Computed values

crystal; symmetry; theory; result
lithium thallium scandium bromide (LiTlScBr5); C2/c; r²SCAN+rVV10; "field gradient Vzz (Li) 0.036 ×10²¹ V/m²; field gradient's asymmetry (Li) 0.70; quadrupole coupling size (Li) 0.035 MHz; highest NQR line (Li) 0.019 MHz; field gradient Vzz (Tl) 13.2 ×10²¹ V/m²; field gradient's asymmetry (Tl) 0.60"
BiAlAsO6; P-31c; DFT-r2SCAN; "field gradient Vzz (Bi) -10.7 ×10²¹ V/m²; field gradient's asymmetry (Bi) 0.00; quadrupole coupling size (Bi) 110 MHz; highest NQR line (Bi) 18.3 MHz; field gradient Vzz (Al) 0.89 ×10²¹ V/m²; field gradient's asymmetry (Al) 0.00"
W(PO4)2; P-3m1; r²SCAN+rVV10; "field gradient Vzz (W) 7.96 ×10²¹ V/m²; field gradient's asymmetry (W) 0.00; field gradient Vzz (P) -7.15 ×10²¹ V/m²; field gradient's asymmetry (P) 0.00"
Na2AgHgCl5; Cmc21; r²SCAN+rVV10; "field gradient Vzz (Ag) -7.43 ×10²¹ V/m²; field gradient's asymmetry (Ag) 0.62"
WFeCo intermetallic; Imma; DFT-r2SCAN; "field gradient Vzz (W) 1.72 ×10²¹ V/m²; field gradient's asymmetry (W) 0.13; field gradient Vzz (Fe) -3.09 ×10²¹ V/m²; field gradient's asymmetry (Fe) 0.10; field gradient Vzz (Co) -4.72 ×10²¹ V/m²; field gradient's asymmetry (Co) 0.32"
CsTl(HF2)2; I422; DFT-r2SCAN; "field gradient Vzz (Cs) -3.57 ×10²¹ V/m²; field gradient's asymmetry (Cs) 0.00; quadrupole coupling size (Cs) 0.296 MHz; highest NQR line (Cs) 0.063 MHz; field gradient Vzz (Tl) -2.34 ×10²¹ V/m²; field gradient's asymmetry (Tl) 0.00"
barium palladium germanide (BaPdGe2); R-3m; DFT-r2SCAN; "field gradient Vzz (Ba) -1.92 ×10²¹ V/m²; field gradient's asymmetry (Ba) 0.00; quadrupole coupling size (Ba) 10.9 MHz; highest NQR line (Ba) 5.46 MHz; field gradient Vzz (Pd) 4.75 ×10²¹ V/m²; field gradient's asymmetry (Pd) 0.00"
Ag2Zn(CO3)2; C2/m; DFT-r2SCAN; "field gradient Vzz (Ag) 5.67 ×10²¹ V/m²; field gradient's asymmetry (Ag) 0.05; field gradient Vzz (Zn) 3.46 ×10²¹ V/m²; field gradient's asymmetry (Zn) 0.03; quadrupole coupling size (Zn) 10.2 MHz; highest NQR line (Zn) 3.06 MHz"